Compound	Symmetry	Case	Method	γ_surf [J m-2]
YB12 (yttrium dodecaboride)	Fm-3m	(211) facet	r2SCAN	2.96